DFT results

When trigonal Nb2SSe3 (space group P-3m1, no. 164) is calculated with GFN1-xTB (tight binding), the density of states within about 0.4 eV of the Fermi level is 1.049 states/eV per atom.
When orthorhombic TiPtSi2 (space group Pmma, no. 51) is calculated with LDA, the density of states within about 0.4 eV of the Fermi level is 0.551 states/eV per atom.
When trigonal Au2CuSn3 (space group P-3m1, no. 164) (-1% uniaxial strain along [1-100]) is calculated with PBEsol, the density of states within about 0.4 eV of the Fermi level is 0.343 states/eV per atom, the energy relative to the unstrained cell is 0.549 meV/atom and the uniaxial stress, positive in tension is -0.730 GPa.
We ran PBE on orthorhombic La-123 (Ba2LaCu3O7) (space group Pmmm, no. 47) (remark: doubtful) and found that its density of states within about 0.4 eV of the Fermi level is 0.381 states/eV per atom.
When Ta5Ge3 (space group P63/mcm) is calculated with r²SCAN (remark: doubtful), the density of states within about 0.4 eV of the Fermi level is 0.587 states/eV per atom.
When B2 MnAu (+3% biaxial strain in the (111) plane, other dimensions held) is calculated with PBE, the density of states within about 0.4 eV of the Fermi level is 0.588 states/eV per atom, the largest spin moment on one atom is 3.889 μB, the energy relative to the unstrained cell is 23.39 meV/atom and the mean in-plane stress, positive in tension is 6.990 GPa. When unstrained MnAu (CsCl type, tetragonally distorted at room temperature, P4/mmm) is measured, the ordered moment is 4.6 μB (for Mn, extrapolated to 0 K).
We ran PBE on monoclinic InVTe4 (space group P2_1/m, no. 11) (spins ferromagnetic) and found that its density of states within about 0.4 eV of the Fermi level is 0.592 states/eV per atom, its spin polarisation near the Fermi level is 30.20 % and its largest spin moment on one atom is 1.736 μB.
When CoNiSi4 (space group C2/m) (-3.6% uniaxial strain along [100]) is calculated with PBEsol, the density of states within about 0.4 eV of the Fermi level is 0.179 states/eV per atom, the energy relative to the unstrained cell is 13.87 meV/atom and the uniaxial stress, positive in tension is -9.829 GPa.
When orthorhombic HfCoNiSi2 (space group F222, no. 22) (I-4m2 order) is calculated with PBEsol, the density of states within about 0.4 eV of the Fermi level is 0.657 states/eV per atom, the spin polarisation near the Fermi level is 0.30 % and the largest spin moment on one atom is 0.089 μB.
When orthorhombic TiVCo2Si2 (space group Pmn2_1, no. 31) (-1.5% biaxial strain in the (001) plane) is calculated with LDA, the density of states within about 0.4 eV of the Fermi level is 0.814 states/eV per atom.
When trigonal ScB2N3 (space group P3m1, no. 156) is calculated with WC (remark: doubtful: the average over energy may be far from the value at the Fermi level itself, and can even change the other way), the density of states within about 0.4 eV of the Fermi level is 0.420 states/eV per atom.
When trigonal Hg2Sb2Te5 (space group P-3m1, no. 164) (P-3m1 order with 43% unlike pairs) is calculated with PBEsol, the density of states within about 0.4 eV of the Fermi level is 0.430 states/eV per atom and the energy relative to the P-3m1 order with 29% unlike pairs is 21.15 meV/atom.
We ran PBE on trigonal In2AlP3 (space group P-3m1, no. 164) (P-3m1 order with 33% unlike pairs) and found that its density of states within about 0.4 eV of the Fermi level is 0.410 states/eV per atom.
We ran PBEsol on hexagonal ZrCo6Ge6 (space group P6/mmm, no. 191) (+4.5% shear strain between [0001] and [1-100]) and found that its density of states within about 0.4 eV of the Fermi level is 0.783 states/eV per atom.
We ran LDA on W5MoN6 (space group P-6m2) (at 20 GPa) and found that its density of states within about 0.4 eV of the Fermi level is 0.464 states/eV per atom.
When monoclinic ZrTa2C3 (space group C2/m, no. 12) (+0.75% biaxial strain in the (001) plane) is calculated with revPBE, the density of states within about 0.4 eV of the Fermi level is 0.292 states/eV per atom.
We ran PBEsol on monoclinic CoZn2O3 (space group Cm, no. 8) (remark: doubtful) and found that its density of states within about 0.4 eV of the Fermi level is 0.191 states/eV per atom.
We ran MS2 on monoclinic PtNiGe (space group Pm, no. 6) (+0.8% biaxial strain in the (010) plane) and found that its density of states within about 0.4 eV of the Fermi level is 0.273 states/eV per atom.
We ran PBE on cubic KMo2S6 (space group Fd-3m, no. 227) (remark: doubtful) and found that its density of states within about 0.4 eV of the Fermi level is 0.605 states/eV per atom.
We ran PBEsol on PdNi6Cu2Sn3 (space group P-3m1) (-1.5% biaxial strain in the (0001) plane) and found that its density of states within about 0.4 eV of the Fermi level is 0.548 states/eV per atom, its energy relative to the unstrained cell is 6.500 meV/atom and its mean in-plane stress, positive in tension is -5.436 GPa.
We ran PBE+D3(BJ) on trigonal Nb2Mo2S5Se3 (space group P3m1, no. 156) (+0.8% biaxial strain in the (0001) plane) (remark: doubtful) and found that its density of states within about 0.4 eV of the Fermi level is 0.380 states/eV per atom.
We ran PBEsol on rhombohedral RuCoNi2Si8 (space group R3m, no. 160) (+1.5% shear strain between [1-100] and [0001]) and found that its density of states within about 0.4 eV of the Fermi level is 0.277 states/eV per atom, its energy relative to the unstrained cell is 0.525 meV/atom and its shear stress is 0.863 GPa.
We ran rev-vdW-DF2 on monoclinic WHf2ZrS5Se3 (space group Pm, no. 6) and found that its density of states within about 0.4 eV of the Fermi level is 0.414 states/eV per atom.
When orthorhombic TaNb5As2P4 (space group Imm2, no. 44) (+0.5% uniaxial strain along [001]) is calculated with PBEsol, the density of states within about 0.4 eV of the Fermi level is 0.267 states/eV per atom, the energy relative to the unstrained cell is 0.199 meV/atom and the uniaxial stress, positive in tension is 1.008 GPa.